Computed values

Formula; Case; Functional; Remark; Binding energy E_b of the iridium 4f7/2 level with respect to the Fermi energy after calibration to one experimental line [eV]; Ir 4f7/2 relative binding energy (substrate line set to zero) [eV]; Initial-state Ir 4f7/2 chemical shift referenced to the substrate signal [eV]; Ir 4f7/2 final-state shift vs. the substrate line [eV]
Ir(111) with one fcc-bound O atom per four top-layer Ir atoms (2×2 periodicity); "surface Ir atom (bonded to 9 Ir, and to Si of the adsorbate; 1.2 Å below the adsorbate-free surface's top heavy atom) beside reacted SiH3 (split into Si (on Ir and O), OH (with O from the slab, with no bond to the surface) and 2 × H (on Ir)), adsorbed at an areal density of 0.98/nm²"; r2SCAN ΔSCF on r2SCAN+rVV10 geometries; "its lab check passed, but had no case like this; other products may be lower"; 60.56; -0.25; -0.40; 0.15